Calculated properties

r2SCAN+rVV10 run on C₂H₇GdO₈S [P1̄, no. 2] finished: S quadrupolar coupling magnitude = 1.71 MHz, highest S NQR frequency = 0.964 MHz
HSE06 run on HgSn₃SbAs [P2₁/m, no. 11] finished: theoretical bandgap = 0.00 eV
r2SCAN run on Y₂Ni₃Ga₆ [P6̄2m, no. 189] finished: 4p-projected electron count per Ga site in the occupied bands = 2.2, Ga 4p-band center vs. EF (occupied states) = -3.27 eV
r2SCAN run on Hf₄NiGe₄ [C2/m, no. 12] finished: mean atomic volume = 17.1 A^3/atom